Calculated properties

Task: estimate the GGA-PBEsol result for EuNb2O6 in P4/mmm (+1% uniaxial strain along [001]).
Answer: calculated band gap E_g 0.00 eV

Q: What does HSE give for Mo1 Na2 O6 Si1 in R3, no. 146 (constrained to the Na2TiMoO6 lattice)?
A: The calculated band gap E_g is 2.68 eV.